We ran r2SCAN+rVV10 on h-BN-like AlN with 16.7% La substitution on the cation sublattice, layers constrained to be planar (clamped to the wurtzite phase's (0001) plane at +3% biaxial strain, one quasi-random Al40La8N48 cell) and found that its volume per cation is 23.08 Å³, its c/a is 1.427 and its in-plane film stress, averaged over the two in-plane directions (tensile > 0) is -7.9 GPa.
When an O atom (of a hydroxyl; neighbours In at 2.23 Å (which has 6 O), Zn at 2.29 Å (4 O), In at 2.34 Å (6 O); H at 0.981 Å; 0.98 Å from the defect) at interstitial H (charge -1; as a hydroxyl; nearest metals In at 2.6 Å, In at 2.7 Å, In at 2.7 Å, Zn at 2.8 Å and Ga at 2.9 Å) in amorphous InGaZnO_x (In/Ga/Zn molar ratio 5/1/6) is calculated with DFT-r2SCAN (remark: such values missed their lab check; a learned potential made the glass; metals trap two of the electrons, and in HSE06 such forms are almost never as stable as charge +1; includes a lasting rearrangement of the glass), the C_Q (e²qQ/h) of ¹⁷O is -4.67 MHz and the quadrupole asymmetry parameter η is 0.35.
We ran HSE06 (partly with r2SCAN force constants) + T-matrix and Boltzmann transport on Na on the Zn site in wurtzite zinc monoxide (charge -1, no free-carrier scattering, 1e20 defects/cm³) (remark: the same calculation in r2SCAN missed its lab check on dopants that give free carriers; the longest shear waves are probably too slow) and found that its average phonon-defect scattering rate at 0.5 THz due to the mass difference only is 0.0045 ns⁻¹ and its average phonon-defect scattering rate at 1 THz due to the mass difference only is 0.064 ns⁻¹.
When rutile TiO2 with 1 Ti replaced by Ga and 1 by Sb in a supercell of 8 formula units (lowest arrangement found, stress-free, space group Imm2, the ideal rutile cell's axes a ≤ b, single domain at 0 K and fixed strain) is calculated with DFT (LDA) (remark: the same calculation in r2SCAN+rVV10 missed its lab check; undoped rutile TiO2 comes out much too soft), the average static permittivity ⟨εs⟩ is 110, the static relative permittivity along the a axis is 109, the static permittivity εb is 109 and the static permittivity parallel to the c axis is 111.
We ran RPBE on grain-boundary diffusion of O along the (11-22)[1-100] symmetric tilt boundary of hcp Ru (remark: the same calculation in r2SCAN missed its lab check) and found that its ΔE_sub of O relative to the most stable O state there is 0.31 eV and its energy of the O interstitial relative to the lowest-energy O configuration there is 0.00 eV.
We ran PBE0-D3(BJ) on the gas-phase reaction Mn(EtCp)2 + HF → Mn(EtCp)F + EtCpH (remark: not checked against measurements; the functionals disagree widely; a ground state's spin is unsure) and found that its molar enthalpy of reaction, Δ_rH_m, at 298 K is -39.8 kJ mol⁻¹ and its reaction entropy at a temperature of 298 K and a pressure of 1 bar is 101 J/(mol K).
When F on O's site next to interstitial H in monoclinic HfO2 (P21/c) (charge -1, spin 1/2, on the O site with 3 Hf at a mean 2.08 Å, about C1 symmetry, nucleus: Hf with 7 O at 2.05 to 2.26 Å, 3.41 Å from the atom with the most spin) is calculated with DD-PBE0 on HSE06 geometries (remark: this charge is never the stable one), the Voronoi atomic spin population ρ is 0.015 electrons.
When an In atom (neighbours O at 2.08, 2.12, 2.13 and 2.22 Å; nearest metal Ga at 2.95 Å; 5.17 Å from the defect) at an O vacancy (charge +1; the missing O was bonded to 1 In, 1 Ga and 1 Zn; nearest metals Zn at 2.1 Å, In at 2.4 Å, Ga at 2.4 Å, Ga at 2.6 Å and Zn at 3.2 Å) in amorphous In-Ga-Zn oxide (In:Ga:Zn = 3:2:1) is calculated with DFT-r2SCAN (remark: not checked against measurements; a learned potential made the glass; this method's Ga and In couplings were 30 to 70% too small in two measured radicals; the isotropic part lacks core polarization; this form is never the stable one in HSE06), the isotropic hyperfine parameter a for In-115 is 1184 MHz, the ¹¹⁵In A-tensor principal value (smallest by absolute value) is 1126 MHz, the principal value of A(¹¹⁵In) with the second-largest magnitude is 1129 MHz and the largest-magnitude principal value of the ¹¹⁵In hyperfine tensor is 1296 MHz.
When one Mo atom filling a single Ru vacancy 4.3 Å beneath the Al-terminated (100) facet of RuAl is calculated with rev-vdW-DF2 (remark: this method missed its lab check on pure metals), the formation energy of substitutional Mo on the Ru site (referenced to the elemental solids) is 1.07 eV.
We ran ωB97M-V/SMD//B3LYP-D4 on ethylenediamine-assisted hydrolysis of the Si–O bond in Si(OSiH3)2(OH)-OSiH3 (SiO2 cluster model) in aqueous solution (3 further explicit waters, etchant at 1 mol/L, associative path) (remark: this method missed its lab check) and found that its E_elec(PC) rel. to isolated reactants is -63.8 kJ mol⁻¹.
We ran optB88-vdW on rev-vdW-DF2 geometries on an ordered monolayer of the alcohol C18H38O (R-OH → RO* + ½ H2, R = octadecyl) on (111) face of bare copper (3.64 molecules per nm², 1 per cell) (remark: not checked against measurements; noisy by about 0.05 eV) and found that its work function Φ of the uncoated substrate is 5.08 eV.
We ran r2SCAN+rVV10 on the reaction Si-C + HCl → Si-Cl + H-C of one molecule with one Si-C bond in hydrogenated amorphous silicon carbon nitride (SiCN:H) with 39 at.% H (model composition Si36N22C28H54) (at one 1.87 Å bond picked as typical, with the attacked Si bonded to 1 N and 3 C, and the leaving C to 2 H and 2 Si at angles of 105°, 113° and 117° to the bond, at the transition state) (remark: the glass is a bond-switching model; the highest of 2 saddles) and found that its ν_imag (rest of the glass frozen) is 62 cm^-1, its r(Si_attacked–C_leaving) is 2.54 Å, its distance between the attacked Si and the Cl of the molecule is 3.04 Å, its d(Cl_molecule–H_transferred) is 2.12 Å and its r(leaving C···transferred H) is 1.13 Å.
When Be2Ta3 (P4/mbm, #127) is calculated with DFT-r2SCAN (remark: not checked against measurements), the total Fermi surface area, summed over both spins is 32.2 Å⁻², the mean Fermi velocity vF is 4.42 ×10⁵ m/s and the DOS at EF is 0.698 states/(eV atom).
We ran harmonic transition-state theory on r2SCAN+rVV10//rev-vdW-DF2 on SiF2I2* → SiFI2* + F* on the Si-terminated C54-TiSi2(111) surface (remark: the same calculation in rev-vdW-DF2 missed its lab check on barriers; a lower path, on which other bonds change too, may exist; only an estimate, as no saddle converged) and found that its base-10 logarithm of the forward reaction rate constant in s⁻¹ at 200 °C is 3.0, its base-10 logarithm of the forward reaction rate constant in s⁻¹ at 300 °C is 4.8, its base-10 logarithm of the forward reaction rate constant in s⁻¹ at 400 °C is 6.1, its log10 kb (s⁻¹ per site, unit coverages) at 300 °C is 0.5 and its log10 of the reactive uptake coefficient per gas-surface collision at T = 300 °C is -8.5.
We ran ωB97X-D3(BJ) on gaseous Sn(vinyl)3 (name: trivinyltin) and found that its Sn(center)–C(ligand) distance is 2.133 Å and its C–Sn–C valence angle is 108 degrees.
We ran PBE0-D3(BJ) on gaseous AsF3 and found that its d_As-F (central atom-ligand bond) is 1.715 Å, its central As atomic charge from intrinsic atomic orbitals is 1.55 e and its q_Bader(As), central atom is 2.06 e.
We ran rev-vdW-DF2 on CH3 on the (111) surface of rhodium (remark: this method missed its lab check) and found that its adsorption energy (negative values indicate binding) is -2.13 eV and its formation energy relative to CH4(g) and H2(g) is 0.33 eV.
When F_O in amorphous In-Ga-Zn-O (In:Ga:Zn = 4:1:1) (at an O site originally bonded to In at 2.11 Å, In at 2.11 Å, In at 2.11 Å, Fermi level at the conduction band minimum, against ½F2 and ½O2) is calculated with DFT-r2SCAN (remark: a learned potential made the glass; not checked against measurements; one site in one model; may include the glass's own relaxation), the defect formation energy E^f[X^q] for q = +1 is -1.33 eV.
When oxygen atom at a regular site near the amorphous Al2O3/amorphous InGa3Zn2O8 interface (0.7 Å into the amorphous Al2O3 from interface 1, total charge +1, reaction: O-H → H on another O, sought towards the channel's middle) is calculated with r2SCAN + transition-state theory with a kT/h prefactor (remark: one path at one site in one model; the reactants have a lower arrangement; not checked against measurements), the lg(kf/s⁻¹), ZPE-corrected, at 125 °C is 10.5 and the lg(kf/s⁻¹), ZPE-corrected, at 400 °C is 11.7.
When Si in place of Hf in the a-HfO2 stack between TaN(001) electrodes, with an added 4.8 O/nm² (3.0 Å from the electrode's outer plane at interface 1, at a site bonded to 1 N + 6 O, 8.0×10¹³ per cm²) is calculated with DFT-r2SCAN (remark: one site in one model; includes a wider rearrangement of the stack; not checked against measurements), the formation energy at the electrode Fermi level, referenced to Si and hcp Hf is 3.31 eV.
When a bilayer of WSSe (Se-W-S from the bottom) on WSSe (S-W-Se from the bottom) in AbA BaB stacking (sites lettered from the bottom, anions in capitals) is calculated with HSE06 on r2SCAN+rVV10 geometries (remark: not checked against measurements), the calculated E_gap is 2.0 eV.
We ran DFT (LDA) on anatase-type TiO2 ((001) film at -2% biaxial strain, space group I41/amd, the ideal anatase cell's axes a ≤ b) (remark: the same calculation in r2SCAN+rVV10 missed its lab check; r2SCAN+rVV10 missed a lab check of how strain shifts anatase's soft mode) and found that its wavenumber of the soft transverse optical phonon polarised along a is 261 cm^-1, its wavenumber of the soft transverse optical phonon polarised along b is 261 cm^-1, its frequency of the c-polarised soft phonon is 342 cm^-1, its soft-mode fraction of the ionic dielectric constant along a is 0.59, its soft-mode fraction of the ionic dielectric constant along b is 0.59 and its soft-mode dielectric strength normalised to the sum over all polar phonons (E ∥ c) is 1.
We ran CCSD(T)//ωB97X-D3(BJ) on the gas-phase dissociative ionization e⁻ + PtF2 → PtF + F⁺ + 2 e⁻ (remark: not checked against measurements) and found that its thermodynamic energy threshold E_thr at 0 K is 21.92 eV.
When Ge_In with added H near the a-HfO2/a-In3GaZn2O8 interface (3.3 Å into the amorphous In3GaZn2O8 from interface 1) is calculated with HISS (remark: one site in one model; a metastable level in HSE06; the same calculation in HSE06 missed its lab check), the E(+1/0) − EV, with EV of amorphous In3GaZn2O8 is 2.17 eV.
When the mean line of the regular Si atoms inside the amorphous SiO2 in a stack of SiO2/Si(110) is calculated with HSE06 ΔSCF (remark: one small model of the interface; the frozen core made Si's shifts 12% too large in test molecules; includes this model's interface dipole), the Si 2p binding energy shift relative to the average inside the Si layer is 3.90 eV.
When a native C interstitial in 4H-carborundum (net spin 1 μB at charge -1 and 0 μB at charge -2) is calculated with DFT-HSE06 (remark: such energies were too low in their lab check), the vertical excitation energy from the defect level to the CBM, initial charge state -2 is 0.85 eV and the vertical emission energy for radiative hole capture at charge state -2 is 2.29 eV.
We ran harmonic transition-state theory on r2SCAN+rVV10//rev-vdW-DF2 on the surface reaction TiBr(ads) → Ti(ads) + Br(ads) on Al-terminated Al3Ti(110) (remark: the same calculation in rev-vdW-DF2 missed its lab check on barriers; the program warned about an electronic state; the saddle has no imaginary mode on a rigid slab) and found that its base-10 logarithm of the forward reaction rate constant in s⁻¹ at 200 °C is -0.9, its base-10 logarithm of the forward reaction rate constant in s⁻¹ at 300 °C is 1.4 and its base-10 logarithm of the forward reaction rate constant in s⁻¹ at 400 °C is 3.1.
We ran LAK on r2SCAN geometries on the nearest metal to an H on metal at interstitial H (charge -1) in low-density a-InGaZnO4 (ρ = 5.24 g/cm³) (remark: such values missed their lab check; a learned potential made the glass; some sites aren't minima in HSE06; some sites include a lasting rearrangement of the glass; most sites probably have a lower form) and found that its ⁶⁷Zn nuclear quadrupole coupling constant C_Q (mean absolute value, 12 sites with Zn in that position) is 21.4 MHz, its min abs(C_Q) of ⁶⁷Zn over 12 sites where the atom is Zn is 8.6 MHz, its max abs(C_Q) of ⁶⁷Zn over 12 sites where the atom is Zn is 38.7 MHz and its 1σ scatter of absolute ⁶⁷Zn C_Q values over 12 sites occupied by Zn is 9.2 MHz.
When gaseous CHF2CF2 (name: 1,1,2,2-tetrafluoroethyl radical) is calculated with r2SCAN-D4//ωB97X-D3(BJ) (remark: not checked against measurements), the IP_vert is 10.19 eV, the vertical electron affinity is 0.26 eV and the negative-ion vertical detachment energy is 2.28 eV.
When Co(tmeda)Cl2 adsorbed on Co(0001) (tmeda: tetramethylethylenediamine) is calculated with rev-vdW-DF2 (remark: a bond is so stretched that an adsorbate may be little more than its pieces; some starts fell apart, so it may be short-lived), the shortest adsorbate-surface Co-Co bond length is 2.33 Å, the minimum bond length from adsorbed-species chlorine to surface cobalt is 2.33 Å, the maximum Co-N bond length within the adsorbate is 2.20 Å, the carbon–nitrogen bond length in the adsorbate is 1.48 Å and the length of the C–C bond in the adsorbed state is 1.52 Å.
When TiCl4 adsorbed on GaN(10-10), with one F on each top Ga and one H on each top N (coverage 1.01 per nm², intact) is calculated with r2SCAN+rVV10 (remark: at best metastable, as a reacted form is lower in r2SCAN+rVV10), the Bader charge on the adsorbate (net, positive for electron loss) is 0.02 e and the vacuum level shift ΔE_vac due to adsorption is 0.54 eV.
When Hf0.5Zr0.5O2:Ho (6.25 cat%) in the monoclinic P21/c phase with compensating V_O on 1.56% of sites (stress-free, one quasi-random Hf15Zr15Ho2O63 cell) is calculated with DFT-HSE06, the mean static dielectric constant at fixed strain is 17.8, the smallest principal component of the clamped static dielectric tensor is 15.4, the intermediate principal low-frequency dielectric constant at constant strain, ionic plus electronic is 18.3 and the largest principal low-frequency dielectric constant, clamped (fixed strain) is 19.8.